Simulation summary

With r2SCAN, we obtain for the (100) surface of Ta4NiP (P4/mcc) (ending in half a plane of P over Ta) a direction-averaged surface stress (tensile positive) of 2.7 N/m. With r2SCAN+U, we obtain for the (0 1 0) monoclinic barium molybdenum oxide Ba5Mo2O10 surface (Cc, #9) (half a layer of Ba4O2 termination above O) a direction-averaged surface stress (tensile positive) of 0.6 N/m.